Calculated properties

Q: What does LDA give for a freestanding sheet of LaGeI [P-3m1] (1 ML) (remark: doubtful)?
A: The density of states within about 0.2 eV of the Fermi level is 0.298 states/eV per atom.

Task: estimate the r²SCAN+SOC result for MgY<sub>3</sub>Ir<sub>3</sub>Zn<sub>2</sub>(010) surface [Amm2] (d<sub>slab</sub> = 6.1 Å).
Answer: density of states within about 0.2 eV of the Fermi level 0.545 states/eV per atom

Task: estimate the r²SCAN result for FeCoNi<sub>3</sub>(001) surface [Cmcm] (d<sub>slab</sub> = 13.9 Å).
Answer: density of states within about 0.2 eV of the Fermi level 0.669 states/eV per atom, spin polarisation near the Fermi level -58.76 % and largest spin moment on one atom 3.261 μB

Task: estimate the GGA-PBEsol result for the (110) surface of CoGaGe [F-43m] (5.9 Å film) (remark: doubtful).
Answer: density of states within about 0.2 eV of the Fermi level 0.875 states/eV per atom